WMoS2Se2 (Pm), +3% biaxial strain in the (001) plane, other dimensions held | r²SCAN+D3(BJ) | mean nearest-neighbour distance: 2.467 angstrom | minimum first-shell distance around W: 2.421 angstrom | distance from tungsten to the furthest atom in its first coordination sphere: 2.547 angstrom
SeMoO6 (Amm2, #38) | DFT (PBE) | DOS near EF (about ±0.2 eV): 0.263 states/eV per atom
FeAg3 (Pm-3m), on the lattice of AlAg3 | r²SCAN+rVV10 | net magnetic moment μ: 0.8 μ_B/atom
NbWS2Se2 (Pm), -0.75% uniaxial strain along [010] | PBE+D3(BJ) | lattice parameter along the a axis: 5.686 angstrom | lattice constant b: 3.255 angstrom | c-axis lattice parameter: 12.42 angstrom | mass per unit volume: 7.208 g cm⁻³ | mean nearest-neighbour distance: 2.473 angstrom | minimum first-shell distance around S: 2.423 angstrom
HfZrS3Se (P3m1), +1% uniaxial strain along [0001] | PBE+D3(BJ) | mean transverse normal strain: -0.050 %
NaTaN2 (R-3m, #166), +1.5% biaxial strain in the (0001) plane | PET-OMat-S+D3(BJ) (machine-learned potential) | average volume per atom: 12 Å³ per atom
ReSeTe (P63mc, #186) | PBE+D3(BJ) | DOS near EF (about ±0.2 eV): 0.819 states/eV per atom | arithmetic mean of the Voigt and Reuss shear moduli: 30.12 GPa | isotropic Young's modulus in the Voigt–Reuss–Hill (VRH) scheme: 73.89 GPa | C11: 96.11 GPa | C12: 9.89 GPa | C13: 31.79 GPa
NbMoPt2 (Pmm2, #25) | r2SCAN meta-GGA | DOS near EF (about ±0.2 eV): 0.482 states/eV per atom | average vF: 5.494 10⁵ m/s